First-principles data

wurtzite AlN, Al-site Au, charge +1, 3 unpaired electrons, no free-carrier scattering, 1e20 defects/cm³, averaged over directions by HSE06 (partly with r2SCAN force constants) + T-matrix and Boltzmann transport (remark: the same calculation in r2SCAN missed its lab check on dopants that give free carriers; the defect's scattering is probably a little low; leaves out scattering by the defect's spin or reorientation; from a small supercell, whose images affect the defect strongly) → lattice thermal conductivity at 300 K (with only the defect's force-constant change) 183 W/(m K)
zinc-blende AlAs, As-site S, charge +1, no free-carrier scattering, 1e20 defects/cm³ by PBEsol (partly with r2SCAN force constants) + T-matrix and Boltzmann transport (remark: the same calculation in r2SCAN missed its lab check on dopants that give free carriers) → lattice thermal conductivity at 300 K (with only the defect's mass change) 52.7 W/(m K)
4H-SiC (P63mc), Al on C's site, 4H polytype, hexagonal (h) C site, charge -1, no free-carrier scattering, 1e20 defects/cm³, averaged over directions by r2SCAN + T-matrix and Boltzmann transport (remark: this method missed its lab check on dopants that give free carriers; the defect's scattering is probably a little low) → lattice thermal conductivity at 300 K (free paths limited by boundaries to 20 nm) 23.2 W/(m K), lattice thermal conductivity at 300 K (free paths limited by boundaries to 100 nm) 48.1 W/(m K), lattice thermal conductivity at 300 K (free paths limited by boundaries to 1000 nm) 93.7 W/(m K)
C (Fd-3m), Sb on C's site, charge +1, no free-carrier scattering by HSE06 (partly with r2SCAN force constants) + T-matrix and Boltzmann transport (remark: the same calculation in r2SCAN missed its lab check on dopants that give free carriers; rough, as it's largely extrapolated to long waves; from a small supercell, whose images affect the defect strongly) → lattice thermal conductivity at 300 K (1e21 defects/cm³) 124 W/(m K)
zinc-blende GaAs, Ga-site Ti, charge +1, no free-carrier scattering, 1e20 defects/cm³ by r2SCAN + T-matrix and Boltzmann transport (remark: this method missed its lab check on dopants that give free carriers; the defect's scattering is probably a little low) → lattice thermal conductivity at 300 K (free paths limited by boundaries to 20 nm) 5.85 W/(m K), lattice thermal conductivity at 300 K (free paths limited by boundaries to 100 nm) 11.7 W/(m K), lattice thermal conductivity at 300 K (free paths limited by boundaries to 1000 nm) 20.1 W/(m K)
sapphire (Al2O3), Al-site Ce, charge +1, no free-carrier scattering, 1e20 defects/cm³, averaged over directions by HSE06 (partly with r2SCAN force constants) + T-matrix and Boltzmann transport (remark: the same calculation in r2SCAN missed its lab check on dopants that give free carriers; may not be converged in the phonon mesh) → lattice thermal conductivity at 300 K (with only the defect's mass change) 27.9 W/(m K)
rhombohedral ZnInGaO4 (R3m), Ga-site Y, ordered model, neutral, 1e20 defects/cm³ by r2SCAN + T-matrix and Boltzmann transport (remark: this method missed its lab check; the real, disordered material conducts heat much less well) → lattice thermal conductivity at 300 K (perpendicular to c) 24.2 W/(m K), lattice thermal conductivity at 300 K (along c) 18.6 W/(m K)
m-HfO2, Hf-site Si, neutral, Si relaxed off the site, 1e20 defects/cm³, averaged over directions by PBEsol (partly with r2SCAN force constants) + T-matrix and Boltzmann transport (remark: the same calculation in r2SCAN missed its lab check; the host's anharmonic force constants fit less well than usual; rough, as an atom is too loosely held to be harmonic) → lattice thermal conductivity at 300 K (with only the defect's mass change) 12.3 W/(m K), lattice thermal conductivity at 300 K (with only the defect's force-constant change) 8.12 W/(m K)
bixbyite In2O3, In-site Ta, C2-symmetric In site, charge +2, no free-carrier scattering, 1e20 defects/cm³ by r2SCAN + T-matrix and Boltzmann transport (remark: this method missed its lab check on dopants that give free carriers; the defect's scattering is probably a little low) → lattice thermal conductivity at 300 K (free paths limited by boundaries to 20 nm) 3.49 W/(m K), lattice thermal conductivity at 300 K (free paths limited by boundaries to 100 nm) 5.72 W/(m K), lattice thermal conductivity at 300 K (free paths limited by boundaries to 1000 nm) 9.62 W/(m K)
c-BN, P in an interstitial position, charge +3, no free-carrier scattering, 1e20 defects/cm³ by r2SCAN + T-matrix and Boltzmann transport (remark: this method missed its lab check on dopants that give free carriers; the defect's scattering is probably a little low) → lattice thermal conductivity at 300 K (free paths limited by boundaries to 20 nm) 46.9 W/(m K), lattice thermal conductivity at 300 K (free paths limited by boundaries to 100 nm) 94.8 W/(m K), lattice thermal conductivity at 300 K (free paths limited by boundaries to 1000 nm) 158 W/(m K)
3C-GaP, Ga-site Y, neutral, 1e20 defects/cm³ by r2SCAN + T-matrix and Boltzmann transport (remark: this method missed its lab check) → lattice thermal conductivity at 300 K (with only the defect's mass change) 90.3 W/(m K), lattice thermal conductivity at 300 K (with only the defect's force-constant change) 34.3 W/(m K)
zinc-blende AlP (F-43m), Ge on Al's site, charge +1, no free-carrier scattering by r2SCAN + T-matrix and Boltzmann transport (remark: this method missed its lab check on dopants that give free carriers; the defect's scattering is probably a little low) → lattice thermal conductivity at 300 K (1e17 defects/cm³) 106 W/(m K), lattice thermal conductivity at 300 K (1e18 defects/cm³) 105 W/(m K), lattice thermal conductivity at 300 K (1e19 defects/cm³) 97.5 W/(m K), lattice thermal conductivity at 300 K (1e20 defects/cm³) 64.3 W/(m K), lattice thermal conductivity at 300 K (1e21 defects/cm³) 25.1 W/(m K)
wurtzite ZnO (P63mc), In on Zn's site, charge +1, no free-carrier scattering, averaged over directions by HSE06 (partly with r2SCAN force constants) + T-matrix and Boltzmann transport (remark: the same calculation in r2SCAN missed its lab check on dopants that give free carriers; the defect's scattering is probably a little low) → lattice thermal conductivity at 300 K (1e17 defects/cm³) 54.1 W/(m K), lattice thermal conductivity at 300 K (1e18 defects/cm³) 53.9 W/(m K), lattice thermal conductivity at 300 K (1e19 defects/cm³) 52.1 W/(m K), lattice thermal conductivity at 300 K (1e20 defects/cm³) 42.0 W/(m K), lattice thermal conductivity at 300 K (1e21 defects/cm³) 21.8 W/(m K)
wurtzite GaN (P63mc), Sn on Ga's site, charge +1, no free-carrier scattering, 1e20 defects/cm³, averaged over directions by r2SCAN + T-matrix and Boltzmann transport (remark: this method missed its lab check on dopants that give free carriers; the defect's scattering is probably a little low) → lattice thermal conductivity at 300 K (with only the defect's force-constant change) 208 W/(m K)
β-Si3N4, Si-site As, charge +1, no free-carrier scattering, averaged over directions by r2SCAN + T-matrix and Boltzmann transport (remark: this method missed its lab check on dopants that give free carriers; the defect's scattering is probably a little low; this method makes the pure crystal's conductivity far too high) → lattice thermal conductivity at 300 K (1e17 defects/cm³) 205 W/(m K), lattice thermal conductivity at 300 K (1e18 defects/cm³) 202 W/(m K), lattice thermal conductivity at 300 K (1e19 defects/cm³) 183 W/(m K), lattice thermal conductivity at 300 K (1e20 defects/cm³) 115 W/(m K), lattice thermal conductivity at 300 K (1e21 defects/cm³) 46.7 W/(m K)
alpha-Ga2O3, O-site C, charge +4, C relaxed off the site, like an interstitial beside a vacancy, no free-carrier scattering, 1e20 defects/cm³, averaged over directions by r2SCAN + T-matrix and Boltzmann transport (remark: this method missed its lab check on dopants that give free carriers) → lattice thermal conductivity at 300 K (with only the defect's mass change) 16.3 W/(m K)